First-principles data

barium ditelluride in Pnma
functional: r2SCAN+rVV10
average Ba Bader charge: 1.37 e
average Te Bader charge: -0.68 e